Re(0001)/γ-LiAlO2-type LiAlO2(100) interface by r²SCAN+rVV10 (remark: this method failed a lab check: a work of adhesion's change between two substrates) → W_sep 1.02 J/m², adhesion work (no more than twice the surface energy of the metal) 1.02 J/m², equilibrium contact angle 133 deg
Si(111) (Fd-3m)/InSe(0001) (P-6m2) by r²SCAN+rVV10 → W_sep 0.78 J/m², interface dipole potential step ΔV -0.87 eV
LiPd(10-10) (P-6m2)/Sb2Se3(100) (Pnma) by r²SCAN+rVV10 (remark: this method failed a lab check: work of separation) → W_sep 1.58 J/m²
I-42d SiO2(100) on R-3m RbSmS2(10-14) by r²SCAN+rVV10 → W_sep 0.47 J/m²
TiIr3(111) (Pm-3m)/SiC2N4(111) (Pn-3m) by r²SCAN+rVV10 (remark: this method failed a lab check: work of separation) → W_sep 1.10 J/m²
NbP(001) (I41md)/LaZn(100) (Pm-3m) by r²SCAN+rVV10 (remark: the work of separation and contact potential missed their lab checks) → W_sep 2.33 J/m², contact potential 0.57 eV
Cu6Sn5(110) (C2/c)/Ga2Te5(101) (I4/m) by r²SCAN+rVV10 (remark: this method failed a lab check: work of separation) → W_sep 0.80 J/m²
AuSn(0001) (P63/mmc)/DyH2(111) (Fm-3m) by r²SCAN+rVV10 (remark: the work of separation and contact potential missed their lab checks) → W_sep 1.86 J/m²
CeO2(110) (Fm-3m)/Cu3TaSe4(110) (P-43m) by r²SCAN+rVV10 → W_sep 0.79 J/m², interface dipole potential step ΔV -2.68 eV
YPd3(110) (Pm-3m)/SiO2(01-11) (P3221) by r²SCAN+rVV10 (remark: this method failed a lab check: work of separation) → W_sep 1.51 J/m²
Fddd RuAl2(001) on Pn-3m SiC2N4(111) by r²SCAN+rVV10 → W_sep 0.87 J/m²
SiO2(001) (P41212)/TeO2(100) (P41212) by r²SCAN+rVV10 → W_sep 1.45 J/m²
TaN(10-10) (P-62m)/SnO2(100) (P42/mnm) by r²SCAN+rVV10 (remark: this method failed a lab check: work of separation) → W_sep 3.42 J/m²
CdTe(111)B (F-43m)/BaTe3(100) (P-421m) by r²SCAN+rVV10 → W_sep 0.61 J/m², minimum distance across the interface d_min 2.78 Å, interface dipole potential step ΔV 0.29 eV
C2/m CuAl(11-2) on P63/m Ti3Se4(10-10) by r²SCAN+rVV10 → W_sep 1.25 J/m², contact potential -0.44 eV
CaPtO3(001) (Cmcm)/RbTmO2(0001) (R-3m) by r²SCAN+rVV10 → W_sep 1.05 J/m², interface dipole potential step ΔV 3.21 eV
BaAu2O4(112) (I41/a)/ZnS(110) (F-43m) by r²SCAN+rVV10 → W_sep 1.16 J/m², interface dipole potential step ΔV -0.09 eV
PtGe2(010) (Pnnm)/Cu3NbSe4(100) (P-43m) by r²SCAN+rVV10 (remark: this method failed a lab check: work of separation) → W_sep 0.64 J/m²
AgCuS(010) (Cmcm)/Sr3P4(100) (Fdd2) by r²SCAN+rVV10 → W_sep 1.26 J/m², interface dipole potential step ΔV 1.98 eV
SiO2(10-10) (P3221)/ZrO2(110) (Fm-3m) by r²SCAN+rVV10 → W_sep 2.58 J/m²
Cu3Sn(001) (Pmmn)/TaN(10-10) (P-62m) by r²SCAN+rVV10 → W_sep 2.51 J/m², minimum distance across the interface d_min 2.24 Å, contact potential 0.11 eV
2L-CoPS3 by r²SCAN+rVV10 (remark: this method failed a lab check: work of separation) → work of separation W_sep 0.278 J/m²
InGaAs2(001) (P-4m2) [zincblende (100)]/GaAs(100) (F-43m), coincidence cell 2 by r²SCAN+rVV10 → W_sep 2.28 J/m², interfacial dipole shift 0.01 eV
Cu3TaS4(110) (P-43m)/Ga2O3(01-12) (R-3c) by r²SCAN+rVV10 → W_sep 0.63 J/m², interface dipole potential step ΔV 2.26 eV
Pd4Se(100) (P-421c)/GaAs(110) (F-43m) by r²SCAN+rVV10 (remark: this method failed a lab check: work of separation) → W_sep 2.10 J/m²
CdSnP2(100) (I-42d)/CuI(100) (F-43m), coincidence cell 2 by r²SCAN+rVV10 → W_sep 1.01 J/m², interfacial dipole shift -0.66 eV
Cu3NbS4(110) (P-43m)/BN(110) (F-43m) by r²SCAN+rVV10 → W_sep 0.36 J/m²
BiAlO3(11-20) (R3c)/AlSb(110) (F-43m) by r²SCAN+rVV10 → W_sep 1.24 J/m², interface dipole potential step ΔV -1.71 eV
In(101) on TiO2(100) (rutile structure) by r²SCAN+rVV10 (remark: this method failed a lab check: a work of adhesion's change between two substrates) → W_sep 0.58 J/m², adhesion work (no more than twice the surface energy of the metal) 0.58 J/m², equilibrium contact angle 83 deg
F-43m GaSb(100) on P-4m2 InGaAs2(001) [zincblende (100)], fit 4 by r²SCAN+rVV10 → W_sep 1.92 J/m²
NbN(100) (Fm-3m)/TaN(11-20) (P-62m) by r²SCAN+rVV10 → W_sep 2.00 J/m², contact potential -2.01 eV
NiAl(110)/C(0001) (graphite type) interface by r²SCAN+rVV10 (remark: this method failed its lab check) → W_sep 0.37 J/m², adhesion work (no more than twice the surface energy of the metal) 0.37 J/m²